When CrTiO4 (C2/m) is calculated with r2SCAN+U, the electron density-of-states effective mass is 9.0 m₀, the effective density of states in the conduction band at 300 K is 6.8e+20 per cm³, the energy of the next same-spin conduction band above the lowest conduction band is 0.01 eV, the absolute energy difference between the majority- and minority-spin conduction band edges is 1.59 eV, the hole eff. mass is 4.6 m₀ and the mh* (DOS) is 3.7 m₀.